* MgGeF4 (No. 5): r²SCAN+rVV10 intralayer electron effective mass 1.3 m_0, density of states effective mass for electrons 2.8 m_0, effective density of states at the conduction band edge at 300 K 1.2e+20 cm^-3, energy difference between the first and second conduction bands 0.65 eV, mh* 3.0 m_0, hole effective mass parallel to the layers 2.2 m_0